First-principles data

Task: estimate the DFT (r2SCAN) result for Bi1 Cl6 Li2 Tl1 [#148].
Answer: electron effective mass 0.85 m_e

Q: What does DFT (r2SCAN) give for ordered Hf0.5Zr0.5O2 [#115] (under biaxial strain of +1.2% in the (001) plane)?
A: The electron effective mass is 0.87 m_e.

Task: estimate the DFT (LDA) result for Cs4Ca2Cl4IBr3 [Amm2] (-0.5% uniaxial strain along [010]).
Answer: electron effective mass 0.35 m_e

Q: What does hybrid DFT (HSE06) give for Be3N2 [P63/mmc] (+1.5% biaxial strain in the (0001) plane)?
A: The electron effective mass is 0.34 m_e.